Simulation summary

We ran GGA-PBEsol on the (11-20) surface of ordered Mg0.4Cd0.4Hg0.2S (R3m) (thickness t = 6.1 Å) and found that its γ_surf is 0.49 J/m^2.

When the (11-20) surface of Ga2AlP2Sb (P3m1) (thickness t = 8.1 Å) is calculated with rSCAN (remark: doubtful: it includes the strain energy of another functional's geometry), the γ_surf is 0.62 J/m^2.